crystal, symmetry, case, method, remark, result
isolated neutral Si–S atom pair, -, "lowest electronic state found, relative to the separate atoms", scalar-relativistic r2SCAN, not checked against measurements, interaction energy ΔE_int at 0.9 Å 90.46 eV; interaction energy ΔE_int at 1 Å 60.69 eV; interaction energy ΔE_int at 1.1 Å 39.16 eV; interaction energy ΔE_int at 1.2 Å 23.33 eV; interaction energy ΔE_int at 1.3 Å 12.13 eV; interaction energy ΔE_int at 1.4 Å 4.574 eV
CHC(O)CHCC(C)CC* → CCC(C)CCHC(C)O* + H* on Ru(10-11), -, -, harmonic transition-state theory on optB88-vdW//rev-vdW-DF2, the same calculation in rev-vdW-DF2 missed its lab check on barriers, "base-10 logarithm of the forward reaction rate constant in s⁻¹ at 200 °C 8.1; base-10 logarithm of the forward reaction rate constant in s⁻¹ at 300 °C 9.2; base-10 logarithm of the forward reaction rate constant in s⁻¹ at 400 °C 10.0; lg(k_rev/s⁻¹) at 300 °C, site-normalised, unit coverages 6.1"
Si(111):Cl, -, "reaction GeH4(g) + Cl* → GeH3* + HCl(g) (exchange with a surface group; the two bonds swap partners) at a surface Si atom, 1.15 nm² cell", HSE06-D3(BJ)//r2SCAN+rVV10 with a CCSD(T) cluster correction, not checked against measurements, energy barrier relative to the adsorbed reactants 3.44 eV; E(TS) − E(separated reactants) 3.28 eV; E(TS) − E(adsorbed products) 3.01 eV; overall ΔE‡ including the desorption step (greatest rise from any state to any that follows it) 3.44 eV
amorphous InZnO_x (In/Zn = 5/1), -, "O atom (bonded to 3 In and 1 Zn; 2.65 Å from the defect) at an O vacancy holding one H (charge +1; as H on metal; the missing O was bonded to 4 In; nearest metals In at 2.2 Å, In at 2.3 Å, In at 2.5 Å, In at 2.7 Å and Zn at 2.9 Å)", r2SCAN, "not checked against measurements; a learned potential made the glass; without the cell's charged background, about 0.2 eV higher per unit of positive charge; with the core hole its sign may differ", "initial-state O 1s core-level shift (CLS) from the mean O binding energy in the defect-free film 0.11 eV; O 1s BE shift (initial state only, same atom, defective minus pristine) -0.08 eV"
gas-phase reaction SiClF3 → SiF3 + Cl, -, -, a collision-limit estimate on ωB97M(2)//PBE0-D3(BJ) with Lindemann falloff, not checked against measurements, upper-limit log10 k (k in s⁻¹) at 300 °C with 100 Pa of N2 as bath gas -28.1
"the aqueous conversion of [In(CN)(H2O)6]²⁺ (pentagonal bipyramidal, singlet, ligand bound by 1 C) to [In(CN)(H2O)5]²⁺ (octahedral, singlet, ligand bound by 1 C)", -, "balanced by liquid water; ligand, in any protonation state: cyanide", ωB97M-V/SMD//B3LYP-D4 with no outer waters, not checked against measurements, standard ΔG at 25 °C -16.9 kJ mol⁻¹
"RhF5 adsorbed at the Si-terminated (011) face of MnP-structured RhSi, with axes b < a < c", -, -, RPBE//rev-vdW-DF2, the same calculation in rev-vdW-DF2 missed its lab check on binding energies, harmonic Gibbs free energy of adsorption at 10 Pa and 200 °C -4.05 eV; harmonic Gibbs free energy of adsorption at 10 Pa and 300 °C -3.77 eV; harmonic Gibbs free energy of adsorption at 10 Pa and 400 °C -3.49 eV
low-density amorphous InGaZnO4 (5.53 g/cm³), -, "O atom (bonded to 1 Ga and 2 Zn; 3.41 Å from the defect) at an O vacancy (charge +2; the missing O was bonded to 2 Ga and 2 Zn; nearest metals Zn at 2.1 Å, Ga at 2.3 Å, Ga at 2.4 Å, Zn at 2.4 Å and Ga at 2.9 Å)", LAK on r2SCAN geometries, such values missed their lab check; a learned potential made the glass, ¹⁷O QCC (C_Q) 3.24 MHz
"substrate-free Hf0.5Zr0.5O2 film 5 cation layers thick, cut parallel to the (010) plane of the antipolar Pbca crystal", -, "indexed on a 10.0 × 5.2 × 5.1 Å cell, Hf and Zr in alternate planes, bare", r2SCAN on r2SCAN+rVV10 geometries, not checked against measurements, surface energy σ (mean of both faces) 1.82 J m-2; relative energy ΔE referenced to monoclinic P21/c bulk 617.4 meV per cation; E(parent bulk) − E(monoclinic P21/c bulk) 40.9 meV per cation; magnitude of the vacuum-level offset between the two faces 0.88 eV
an isolated pair of neutral Zn and Ir atoms, -, "lowest electronic state found, head-on collision, by centre-of-mass energy", scalar-relativistic LDA, not checked against measurements, closest-approach distance at 300 eV 0.879 Å; closest-approach distance at 1000 eV 0.660 Å; closest-approach distance at 3000 eV 0.4867 Å
β-Si3N4, No. 176, "Ti(Si)–Vac(N), charge -1, on the N site with 3 Si at 1.73 Å, atom: Ti with 3 N at 1.96 to 2.08 Å and 1 Si at 2.51 Å, part of the defect", HSE06 ΔSCF on r2SCAN geometries, "such values missed their lab check, which had only other elements", Ti 2p XPS chemical shift vs. Ti on the Si site (q = 0) -2.23 eV
Σ = 3 [1-10] (110)//(114) asymmetrical tilt boundary in NaCl-type HfN, -, -, r2SCAN, not checked against measurements; a lower structure may exist, grain boundary formation energy 0.827 J m-2; GB excess volume per unit area 0.50 Å
asymmetric 43.1° grain boundary (3 -15 5)/(13 -9 3) (Σ37) in fcc Rh, -, -, LAK + Landauer transport, the same calculation in r2SCAN missed its lab check, area-normalized resistance 0.401 fΩ m²; ⟨R⟩ for electrons impinging from the (3 -15 5) grain 49.2 %; ⟨R⟩ for electrons impinging from the (13 -9 3) grain 48.1 %; Landauer conductance per unit area 1.212 ×10¹⁵ S/m²
gas-phase ion-pair dissociation e⁻ + TiOBr2 → TiBr2⁺ + O⁻ + e⁻, -, -, B2GP-PLYP-D3(BJ)//ωB97X-D3(BJ), not checked against measurements, minimum energy thermochemically required for the reaction at 0 K 13.43 eV
anatase TiO2(001) hydroxylated to 4.7 terminal OH groups/nm², -, "N atom (in C4H12N2Ti; bonded to 2 C and Ti) of the adsorbed product of the step O-H* + O-Ti(NMe2)3* → (O)2Ti(NMe2)2* + HNMe2 (earlier: Ti(NMe2)4 binds at O-H and loses NMe2 as HNMe2), coverage 0.78 per nm²", PBEsol ΔSCF on r2SCAN+rVV10 geometries, not checked against measurements; the real surface's full reconstruction is left out; the product may have lower forms, N 1s core-level shift with respect to N bound to 2 C and Ti in gaseous Ti(NMe2)4 0.35 eV
skutterudite LaRu4Sb12, -, r2SCAN structure, HSE06 + Boltzmann transport with a constant relaxation time, the same calculation in r2SCAN missed its lab check on Hall coefficients for a constant mean free path, "ordinary R_H at 295 K (low-field limit, negative if electron-like) 22.9 ×10⁻¹⁰ m³/C"